{"formula": "reaction Ir(Cp)* → Ir* + (Cp)* on Ir(100)", "xc": "rev-vdW-DF2", "remark": "this method missed its lab check; DFT didn't follow the whole path", "activation energy from the adsorbed reactant [eV]": 1.41}
{"formula": "gas-phase ion-pair formation e⁻ + AlMe3(thf) → AlMe2(thf)⁺ + CH3⁻ + e⁻", "case": "thf: tetrahydrofuran", "xc": "CCSD(T)//ωB97X-D3(BJ)", "remark": "not checked against measurements", "thermochemical reaction threshold ΔE(0 K) [eV]": 8.12}
{"formula": "Ge monovacancy near the interface between Al2O3 and Ge(001)", "case": "3.3 Å inside the Ge from Ge/Al2O3 interface 1 (top (001) face of Ge), site with 4 bonds to Ge", "xc": "HSE06", "remark": "one site in one model; the defect moves or rebonds away from this site; its rebonding leaves an atom further out short of a bond; not converged with the cell's size; a charge may be bound only by the small cell; this method missed its lab check", "effective Hubbard correlation energy U of the defect at charge -2 [eV]": 0.24}
{"formula": "beta-Ga2O3", "sg": "C2/m", "case": "Zn on Ga's site next to Zr on Ga's site, charge +1, spin 1/2, on the Ga site with 4 O at a mean 1.84 Å and the Ga site with 6 O at a mean 2.00 Å, about C1 symmetry, nucleus: Zr with 6 O at 1.97 to 2.21 Å, part of the defect, 4.67 Å from the atom with the most spin", "xc": "DD-PBE0 on HSE06 geometries", "remark": "the isotropic part lacks core polarization", "b(⁹¹Zr) (axial hf coupling, A∥ = a + 2b) [MHz]": -0.11}
{"formula": "oxidation of the Si-Si bond in the silicon cluster model SiH2(OH)-SiH3 by H2SO5 in aqueous solution", "case": "+3 explicit H2O, [preassociated etchant] = 1 M, stepwise oxidation", "xc": "PBE0-D3(BJ)/SMD//B3LYP-D4", "remark": "this method missed its lab check", "Gibbs free energy of the reactant complex relative to the separated reactants at 25 °C [kJ/mol]": 11.3, "G(TS1) − G(separated reactants) for Si–O bond formation with H transfer at 25 °C [kJ/mol]": 59.6, "ΔG(INT) vs. separated reactants (adduct, 25 °C) [kJ/mol]": 46.5, "ΔG(TS2) vs. separated reactants (Si–O forming, Si–Si and O–O breaking, 2 H transfers, 25 °C) [kJ/mol]": 71.8, "relative free energy of the product complex (PC) at 25 °C, with the sum of the isolated reactants set to zero [kJ/mol]": -505.2}
{"formula": "o-hafnia", "sg": "Pca2_1, No. 29", "case": "defect pair of substitutional Ti on the Hf site and substitutional Al on the Hf site (Ti(Hf)–Al(Hf)), defect charge 0, electron spin 1/2, point symmetry ~C1", "xc": "r²SCAN on HSE06 geometries", "remark": "a lower, rearranged state exists; the electron may be partly the host's own", "total aluminum spin population [electrons]": -0.01, "total hafnium spin population [electrons]": -0.01, "total oxygen spin population [electrons]": 1.03, "total titanium spin population [electrons]": -0.01}
{"formula": "the gas-phase dissociative electron attachment e⁻ + PtMe3(NH2) → PtMe3⁻ + NH2", "xc": "CCSD(T)//ωB97X-D3(BJ)", "remark": "not checked against measurements", "thermochemical reaction threshold ΔE(0 K) [eV]": 0.56}
{"formula": "monoclinic zirconium dioxide", "case": "defect pair of substitutional N on the O site and substitutional Mg on the Zr site (N(O)–Mg(Zr)), charge 0, spin 1/2, on the O site with 3 Zr at a mean 2.09 Å, about C1 symmetry, nucleus: Zr with 6 O at 2.11 to 2.22 Å and 1 N at 2.24 Å, 2.24 Å from the atom with the most spin", "xc": "DD-PBE0 on HSE06 geometries", "remark": "the isotropic part lacks core polarization", "b(⁹¹Zr) (axial hf coupling, A∥ = a + 2b) [MHz]": 0.68}
{"formula": "non-crystalline In–Ga–Zn oxide with [In]:[Ga]:[Zn] = 4:2:3", "case": "Ga atom (neighbours O at 1.84, 1.86 and 1.89 Å; H at 1.52 Å; nearest metal In at 3.05 Å; 1.52 Å from the defect) at an O vacancy with one H 2.2 Å away (charge -1; as H on metal; the missing O was bonded to 2 In and 2 Ga; the metals nearest to the vacant site are In at 1.5 Å, Zn at 1.7 Å, In at 2.3 Å, Ga at 2.8 Å and Ga at 3.7 Å)", "xc": "HSE06 ΔSCF on r²SCAN geometries", "remark": "not checked against measurements; a learned potential made the glass; metals trap two of the electrons, and in HSE06 such forms are almost never as stable as charge +1; without the cell's charged background, about 0.2 eV higher per unit of positive charge", "Ga 2p XPS binding energy shift vs. the mean over Ga atoms in the defect-free film [eV]": -0.10}
{"formula": "OH-terminated anatase TiO2(001) (4.7 terminal OH nm⁻²)", "case": "C atom (bonded to O and 2 C; one of 2 alike) of intact adsorbed acetylacetone (enol), surface coverage 0.78 nm⁻²", "xc": "HSE06 ΔSCF on r²SCAN+rVV10 geometries", "remark": "the real surface's full reconstruction is left out; less sure, as electrons probably drifted into a level that the hole pulls down", "BE(C 1s) relative to E_vac of the surface prior to adsorption (single-line experimental calibration) [eV]": 293.31}
{"formula": "clean Si-Co-Si trilayer-terminated CoSi2(111)", "case": "surface Co atom (bonded to 7 Si, and to P of the adsorbate; 2.0 Å below the adsorbate-free surface's top heavy atom) beside reacted PCl3 (split into P (on Co and Si), 2 × Cl (on Si) and Cl (on Co and Si)), surface coverage 0.91 nm⁻²", "xc": "PBEsol ΔSCF on r²SCAN+rVV10 geometries", "remark": "its lab check passed, but had no case like this; its calibration, in a metal, may not carry over; other products may be lower", "Co 2p3/2 core-level binding energy relative to EF (calibrated against one experimental peak) [eV]": 778.55}
{"formula": "an N vacancy with added F near the interface of Al2SiO5 on GaN(0001)", "case": "1.5 Å into the GaN from interface 1, the Ga face, (0001), of GaN against Al2SiO5", "xc": "HSE06", "remark": "one site in one model; a metastable level; its depth differs with its charge; this method missed its lab check", "+1/0 trap level above the GaN valence band edge [eV]": 1.81}
{"formula": "amorphous Ga-Zn mixed oxide with a molar Ga-to-Zn ratio of 1:5", "case": "H atom (of a hydroxyl; nearest O at 1.012 and 1.61 Å; its O has Ga at 1.90 Å (which has 4 O), Zn at 2.08 Å (4 O), Zn at 2.26 Å (5 O)) at interstitial H (charge +1; as a hydroxyl; nearest metals Ga at 2.4 Å, Zn at 2.4 Å, Zn at 2.5 Å, Ga at 2.6 Å and Zn at 2.7 Å)", "xc": "LAK on r²SCAN geometries", "remark": "such values missed their lab check, which had only other elements; a learned potential made the glass", "²H quadrupole coupling constant C_Q [MHz]": 0.162, "electric field gradient asymmetry parameter": 0.07}
{"formula": "adsorbate-free RuAl(110)", "case": "ordered monolayer of the phosphonic acid C18H39O3P (R-PO(OH)2 → RPO3H* + ½ H2, R = octadecyl), Γ = 3.99 molecules nm⁻², 1/cell", "xc": "r²SCAN+rVV10 on rev-vdW-DF2 geometries", "remark": "this kind of calculation missed its lab check; r2SCAN+rVV10's magnetism here may be an artefact; such changes were mostly too negative", "change in work function after coating (Δφ) [eV]": -1.23}
{"formula": "initial intermediate in aqueous-phase Mo–O bond breaking by H3PO4 in the MoO2(OH)–OMoO2OH cluster model of MoO3", "case": "2 further explicit waters, etchant at 1 mol/L, a path on which the metal first binds the new group; at this point: with the bond whole and a new group other than water on the metal", "xc": "ωB97M-V/SMD//B3LYP-D4", "Wiberg bond index of the Mo–O bond to the leaving group": 0.59, "central Mo atomic charge (IAO) [e]": 1.88, "IAO partial charge of the leaving oxygen atom [e]": -0.79}
{"formula": "non-crystalline In–Ga–Zn oxide with [In]:[Ga]:[Zn] = 1:1:2", "case": "metal with a share of the trapped electrons at interstitial H (charge -1; with two electrons trapped on metals)", "xc": "LAK ΔSCF on r²SCAN geometries", "remark": "not checked against measurements; a learned potential made the glass; most sites may ionize in a larger cell; some sites aren't minima in HSE06; most sites include a lasting rearrangement of the glass; most sites are probably less stable than at charge +1", "1σ width of the In 3d core-level shift (CLS) distribution for the 29 sites where that species is In [eV]": 0.32}
{"formula": "a single Ga adatom on W(100)", "xc": "transition-state theory on PBEsol with r²SCAN+rVV10's prefactor", "remark": "the same calculation in r2SCAN+rVV10 missed its lab check on barriers; the prefactor is assumed, and may be tenfold off", "Γex per path for adatom exchange with a surface atom at 25 °C [s⁻¹]": 1.7e-19, "Γex per path for adatom exchange with a surface atom at 100 °C [s⁻¹]": 3.7e-13, "Γex per path for adatom exchange with a surface atom at 250 °C [s⁻¹]": 6.1e-06, "Γex per path for adatom exchange with a surface atom at 400 °C [s⁻¹]": 0.061}
{"formula": "Si(GeH3)3–OH + H2O (aqueous Si–O cleavage, SiGe cluster model)", "case": "associative pathway in pure water, 3 extra explicit H2O", "xc": "LC-ωPBE-D3(BJ)/SMD//B3LYP-D4", "remark": "this method missed its lab check", "Gibbs free energy of the reactant complex relative to the separated reactants at 25 °C [kJ/mol]": 11.1, "ΔG(INT) vs. separated reactants (adduct, 25 °C) [kJ/mol]": 90.6, "relative free energy of the product complex (PC) at 25 °C, with the sum of the isolated reactants set to zero [kJ/mol]": 9.1}
{"formula": "(0001)-oriented wurtzite Al0.67Sc0.33N between shorted (110)-oriented molybdenum electrodes", "case": "8 cation planes thick, ordered alloy with zigzag chains of the rarer cation, bcc Mo strained to fit the film, abrupt single-domain model, with Ta in place of the metal of the electrode's first plane at its top interface, polarized away from the top interface, at the interface that the polarization points away from", "xc": "r²SCAN+rVV10", "remark": "not checked against measurements", "areal density of N(film)–Ta(electrode) contacts [per nm²]": 19.3, "minimum distance between N in the film and Ta in the electrode [angstrom]": 2.07, "average N(film)–Ta(electrode) bond length [angstrom]": 2.35, "areal density of Al(film)–Ta(electrode) contacts [per nm²]": 19.3, "minimum distance between Al in the film and Ta in the electrode [angstrom]": 2.73, "average Al(film)–Ta(electrode) bond length [angstrom]": 3.07}
{"formula": "non-crystalline In–Ga–Zn oxide with [In]:[Ga]:[Zn] = 2:1:3", "case": "In atom (bonded to 6 O at 2.14 to 2.26 Å), defect-free, melt-quenched sample 3", "xc": "HSE06 on r²SCAN geometries", "remark": "such values missed their lab check, which had only other elements; a learned potential made the glass", "¹¹⁵In NMR quadrupolar coupling parameter C_Q [MHz]": 161}
{"formula": "the Σ85 (13 1 0)[001] symmetric tilt grain boundary in bcc Mo", "xc": "r2SCAN", "remark": "not checked against measurements", "single-crystal cleavage work parallel to the boundary planes [J/m2]": 7.03}
{"formula": "SiH2Cl2* → SiH2Cl* + Cl* on TaSi2(10-12), Si-terminated, 7.9 CH3O nm⁻² precoverage", "case": "A = 1.53 nm²", "xc": "r²SCAN+rVV10//rev-vdW-DF2", "remark": "the same calculation in rev-vdW-DF2 missed its lab check on clean surfaces' barriers; the surface itself rearranges; the layer rearranges into a lower form than its reference; an adsorbed state may be short-lived; it may split as it lands; the layer has a lower arrangement that the search missed; the saddle has no imaginary mode on a rigid slab; counts from the reactant's rearranged layer; the top may be too high, as its layer is in a higher form than the reactant's; the search may have missed a lower arrangement of the layer; may include a further rebuilding of the surface; a lower path, on which other bonds change too, may exist; the barrier may be too low, as DFT didn't follow the whole path", "activation energy from the adsorbed reactant [eV]": 0.92}
{"formula": "amorphous Ga-Zn oxide (Ga:Zn = 2:1)", "case": "O atom (bonded to 2 Ga; 3.48 Å from the defect) at interstitial H (charge -1; as a hydroxyl; nearest metals Ga at 2.5 Å, Ga at 2.5 Å, Ga at 2.6 Å, Ga at 3.0 Å and Ga at 3.1 Å)", "xc": "r2SCAN", "remark": "such values missed their lab check; a learned potential made the glass; metals trap two of the electrons; includes a lasting rearrangement of the glass", "oxygen-17 quadrupolar coupling C_Q [MHz]": -5.41, "electric field gradient asymmetry parameter": 0.36}
{"formula": "ruthenium", "sg": "P6_3/mmc, No. 194", "case": "N_i–S_Ru defect pair, 96-site cell, 3.66 Å separation, no common host neighbours, N with 6 Ru neighbours", "xc": "r2SCAN", "change in relaxation volume upon pair formation [Å³]": 0.3, "largest shift in position of any host atom [angstrom]": 0.16, "q_Bader(N) [e]": -1.10, "shortest nitrogen-ruthenium distance [angstrom]": 1.98, "q_Bader(S) [e]": -0.52, "shortest sulfur-ruthenium distance [angstrom]": 2.30}
{"formula": "α-cristobalite SiO2 (101) with 4.9 Q3 silanols/nm², after 2.5 HF/nm² was added", "case": "one impact of a neutral 50 eV Ar atom, incident along the surface normal, aim point 0.1 Å from the topmost Si, trajectory 0.65 Å from F (0.4 Å above the top) and 0.10 Å from Si (1.1 Å below the top), T = 0 K, depth measured down from the topmost host atom (negative above)", "xc": "r²SCAN molecular dynamics", "remark": "the total energy wasn't well conserved; one trajectory, not a mean", "kinetic energy of the substrate at t = 0.8 fs [eV]": 0.00, "kinetic energy of the substrate at t = 5 fs [eV]": 0.00, "kinetic energy of the substrate at t = 9.2 fs [eV]": 0.04, "kinetic energy of the substrate at t = 13.4 fs [eV]": 1.75, "kinetic energy of the substrate at t = 16.1 fs [eV]": 7.97, "kinetic energy of the substrate at t = 19.2 fs [eV]": 19.22}
{"formula": "(0001) surface of fluorinated α-Al2O3, 10.2 F atoms/nm²", "case": "reaction Al(dmae)* + F* + Hdmae(g) → Al(dmae)2* + HF(g) (dmae = 2-dimethylaminoethoxide) at a top Al atom (originally bonded to 3 F and 3 O), rebuilt surface, 1.37 nm² simulation cell", "xc": "r²SCAN+rVV10", "remark": "not checked against measurements; the surface has many rebuilt forms, and lower ones may exist", "ΔE_uptake of the ligand [eV]": -0.52}
{"formula": "gaseous Y(NH2)2", "case": "name: diamidoyttrium", "xc": "G0W0@ωB97X-D3(BJ)//ωB97X-D3(BJ)", "remark": "not checked against measurements", "ionisation energy of occupied level 7, counted from the highest, degenerate levels grouped [eV]": 25.0, "ionisation energy of occupied level 8, counted from the highest, degenerate levels grouped [eV]": 32.3}
{"formula": "perovskite SrZrO3 with 1 Zn for Sr in 8 formula units", "case": "stress-free, space group Pm, pseudocubic axes a ≤ b ≤ c, single domain at 0 K and fixed strain", "xc": "r²SCAN+rVV10 with PBEsol's Born charges and ε∞", "remark": "not checked against measurements; the cell is polar, so this may be a frozen ferroelectric's response", "large-signal permittivity along a over ±1 MV/cm": 30.8, "field-induced polarization along a at 1 MV/cm (stiffer sense) [μC/cm2]": 2.63, "ESD at 1 MV/cm along a (stiffer bias polarity) [J/cm³]": 1.30, "P_ind at 1 MV/cm along the more polarizable of +a and −a [μC/cm2]": 2.64, "energy-storage density W at E = 1 MV/cm (E ∥ a, softer sense) [J/cm³]": 1.33}
{"formula": "zinc-blende ZnSe", "case": "substitutional Sn on the Zn site (Sn(Zn)), charge +2, atom: Se with 3 Zn at 2.55 Å and 1 Sn at 2.56 Å, 2.6 Å from the defect", "xc": "HSE06 ΔSCF on r²SCAN geometries", "remark": "such values missed their lab check, which had only other elements", "Se 3d core-electron binding energy shift (ΔCEBE) relative to the pristine lattice [eV]": 1.33}
{"formula": "clean Si0.5Ge0.5(100)-p(2×2) with buckled dimers", "case": "I atom (bonded to Si) of intact adsorbed SiH2I2, surface coverage 0.82 nm⁻²", "xc": "PBEsol ΔSCF on r²SCAN+rVV10 geometries", "remark": "not checked against measurements; one random arrangement of the alloy; at best metastable, as a reacted form is lower; less sure, as electrons probably drifted into a level that the hole pulls down", "chemical shift ΔEb of the iodine 3d5/2 binding energy relative to iodine bonded to silicon in SiH2I2 vapour [eV]": -1.09}
{"formula": "near-interface Ge DB (three Ge back bonds) with extra H in SiO2/Ge(001)", "case": "Ge side of interface 2, d = 1.0 Å", "xc": "HISS", "remark": "one site in one model; shallow levels aren't counted; a lower structure may be missing", "stable charge state throughout the Ge band gap [e]": 0.00}
{"formula": "1L-SnSe2 on polar 1L-Al2Se3 (α-In2Se3 type)", "case": "1×1-on-1×1 interface, polar layer strained to the common lattice, its dipole toward SnSe2 relative to its dipole pointing away", "xc": "rev-vdW-DF2", "remark": "not checked against measurements; rough, as the gap is nearly or fully closed", "change in electrostatic potential discontinuity (vacuum above the slab minus vacuum below it) [V]": 3.093, "change in ΔEC (EC of SnSe2 minus EC of the polar layer) [eV]": -1.605, "shift in mean atomic-site electrostatic potential of SnSe2 with respect to that of the polar layer [V]": 1.422}